LAK on r²SCAN geometries gives an O atom (bonded to 1 In, 1 Ga and 1 Zn at 1.85 to 2.19 Å) in amorphous InGaZnO4 (cooled at 3 K/ps) (defect-free, quenched sample 8) (remark: such values missed their lab check; a learned potential made the glass) a quadrupole coupling C_Q of ¹⁷O of 5.20 MHz.